Computed values

r²SCAN+rVV10 run on LuHCl, sheet finished: work function Φ = 3.14 eV
BEEF-vdW run on Cu2PSe4 [#121], substitutional S impurity at the Se site, 1 out of 20 (remark: doubtful: it includes the strain energy of another functional's geometry) finished: substitution energy E_sub = -0.30 eV
PBEsol run on CuRhSe4Sn [#74], substitutional Ti impurity at the Rh site, 1 out of 4 (remark: doubtful: the moment doesn't fit the electron count, so bands are partly filled on this k-mesh) finished: calculated E_LUMO − E_HOMO = 0.000 eV
mBEEF run on Sn3GeSSe7 [Cm], Te substituting for Se (site 6 of 7), 1 in 21 finished: calculated largest energy gap near the Fermi level = 0.575 eV, calculated E_LUMO − E_HOMO = 0.575 eV
MS1 run on C3Hf2NV2 [#47], neutral H interstitial, 32-atom host supercell, chemical potentials taken from the elemental phases (remark: doubtful: it includes the strain energy of another functional's geometry) finished: defect formation enthalpy ΔH_f = 1.55 eV
r2SCAN run on Fe3Ni [#71] (remark: doubtful: it includes the strain energy of another functional's geometry) finished: heat of formation = -0.02 eV per atom
SOGGA run on AlGa2Rh4Y [#166] finished: density of states N(E) averaged over approximately E_F ± 0.4 eV = 0.294 states/eV per atom
r2SCAN run on Nb4AsP3 [Pc], neutral As vacancy, 32-atom cell, from the pure elements finished: defect formation enthalpy ΔH_f = 3.85 eV
HSE06 run on B2Ba4N4O [#64] finished: calculated largest energy gap near the Fermi level = 4.009 eV, calculated E_LUMO − E_HOMO = 4.009 eV
HSE03 run on ordered Sc3AsSe1.5S0.5 [#5] finished: calculated VBM–CBM gap = 0.00 eV
LDA run on Al4As3Sb [Cm], Cd substituting for Al (site 3 of 6), 1 in 24 (remark: doubtful: it includes the strain energy of another functional's geometry) finished: substitution energy E_sub = 1.18 eV
PBEsol run on SrVAlS4 [P4/nbm] finished: net magnetization = 0.29 Bohr magnetons per atom
HSE12 run on CF2Sc2 [#166], sheet, 3 layers thick finished: calculated VBM–CBM gap = 2.21 eV
PBEsol run on FeCo4NiPd2 [Cm] finished: net magnetization = 1.35 Bohr magnetons per atom
r²SCAN+SOC run on Ge2Ni3Si2Zr [#6], neutral missing Ge atom (6-fold site), 32-atom host supercell, chemical potentials taken from the elemental phases (remark: doubtful: it includes the strain energy of another functional's geometry) finished: defect formation enthalpy ΔH_f = 0.14 eV
MEAM (force field) run on Cr2Mn (10-10) surface [#164], film thickness 10.2 Å finished: specific surface energy = 2.13 J/m^2
r²SCAN+rVV10+SOC run on OSc2Sn2Ti2 [#139], substitutional N impurity at the O site, 1 out of 5 finished: density of states N(E) averaged over approximately E_F ± 0.4 eV = 0.806 states/eV per atom
MS-PBEl run on RuSn2 [#140], substitutional Os impurity at the Ru site, 12.5% Os-doped finished: density of states N(E) averaged over approximately E_F ± 0.4 eV = 0.652 states/eV per atom
HSE12s run on GaRhZn2 (0001) surface [#194], film thickness 7.9 Å finished: work function Φ = 4.12 eV
PBEsol run on Cu2Pt (11-20) surface [#164], film thickness 6.7 Å finished: work function Φ = 4.72 eV
OFR2 run on Cu4LaPt [#216], neutral missing La atom, simulation box of 24 atoms finished: density of states N(E) averaged over approximately E_F ± 0.4 eV = 0.403 states/eV per atom
r²SCAN+SOC run on Au4CuInSn6 [#1] finished: density of states N(E) averaged over approximately E_F ± 0.4 eV = 0.371 states/eV per atom
PBEsol run on Hf2RuSi2 [#127] (remark: without LO-TO splitting) finished: top zone-centre optical mode = 467 1/cm
SG4 run on Cu3Ga2Y [#194], substitutional Si impurity at the Ga site, 1 out of 12 (remark: doubtful: it includes the strain energy of another functional's geometry) finished: substitution energy E_sub = -0.44 eV
r2SCAN run on BCaGaO6Sn [#146] finished: static ε_r = 11.2
HSE06 run on Al2AsBi (110) surface [#122], film thickness 10.6 Å finished: ionization potential (IP) = 5.16 eV
PBEsol+D3(BJ) run on AgPb2ClBr4 [C2/m], (100) surface, 5.9 Å film finished: ionization potential (IP) = 5.81 eV
PBEsol run on Ag3Co3Cu2 [#160], substitutional Mn impurity at the Cu site (next to 6 Co and 6 Cu), 12.5% Mn-doped finished: density of states N(E) averaged over approximately E_F ± 0.4 eV = 0.730 states/eV per atom, spin polarization near the Fermi level = -50.15 %, total spin moment per cell = 23.09 μ_B, maximum spin magnetic moment on a single atom = 3.094 μ_B
PBEsol run on ordered HgSe0.5Te0.5 (110) surface [#122], film thickness 9.0 Å finished: specific surface energy = 0.19 J/m^2
PBEsol run on CdS5SeZn5 [#8], neutral missing S atom (site 5 of 5), 36-atom host supercell, chemical potentials taken from the elemental phases (remark: doubtful: it relaxed to a cell whose proportions differ from the given one's by over 8%) finished: defect formation enthalpy ΔH_f = 3.35 eV
rev-vdW-DF2 run on CaPtAl [P4/nmm], (100) surface, 10.5 Å film (remark: doubtful: it includes the strain energy of another functional's geometry) finished: specific surface energy = 1.18 J/m^2
PBEsol run on B6Co4O13 [#217], substitutional Bi impurity at the Co site, 1 out of 8 (remark: not the ground state; doubtful) finished: calculated largest energy gap near the Fermi level = 0.246 eV